At the DFT-PBEsol level, Ba₃PdCd₃ in Imm2 shows a ρ of 6.02 g/cm3, an energy above the convex hull of competing phases of 29 meV per atom and a N(E_F) of 0.68 per eV per atom.
At the DFT-r2SCAN level, InWO₂ in R-3m shows an average volume per atom of 13.1 Å³ per atom.
At the r2SCAN+U level, Ca₃Ni₃(AsO₄)₄ in P2₁/c shows an E_f of -1.97 eV/atom.
At the DFT-r2SCAN level, LaMg2ZnP3 in P63/mmc shows a net magnetic moment μ of 0.00 μB per atom.
According to DFT-r2SCAN, DyFeSi in P4/nmm (remark: 4f moments left out) has a largest atomic magnetic moment of 2.34 μ_B, a μ_0M of 0.00 T, an absolute value of the spin polarization at E_F of 0.00 % and a ferromagnetic stabilization energy relative to the lowest competing magnetic order of -11 meV per magnetic atom. Experimentally, it has a saturation moment per atom of 1.73 μB (PbFCl type).
At the DFT-r2SCAN level, TiReB in P-62m shows a K_0 of 271 GPa.
According to DFT-r2SCAN, BaAl2Ti2O8 in P-3 has an average volume per atom of 16.4 Å³ per atom.
According to DFT-r2SCAN, Na2Zn3 in R-3m has a shear modulus of 13 GPa and an E-modulus of 34 GPa.
At the DFT-r2SCAN level, Zr₄RuPd in P4/mmm shows an average volume per atom of 19.5 Å³ per atom.
According to DFT-r2SCAN, L21-Ni₂TiAl has a net magnetic moment μ of 0.00 μB per atom.
According to r2SCAN+rVV10, a (121)-oriented surface of olivine-type beryllium aluminium oxide has a surface formation energy of 2.25 J/m^2.
At the DFT-r2SCAN level, shandite-type Pd₃Tl₂S₂ shows a shear modulus of 16 GPa and an E-modulus of 45 GPa.